compound, symmetry, system, theory, energy relative to the Cm order [meV/atom]
triclinic NbMoWPt2Si6, P1, "P1-type order, 0% pairs of dissimilar atoms", r²SCAN, -1.764
monoclinic Ag2HgSnS3Se, Pm, -, MS0, 69.43